Calculated properties

* 1:2:4 amorphous Ga-Sn-Zn oxide (Ga:Sn:Zn atomic ratio): DFT (r2SCAN) (remark: a learned potential made the glass; not checked against measurements) P(CN = 4) for Sn 2 %, P(CN = 5) for Sn 28 %, P(CN = 6) for Sn 71 %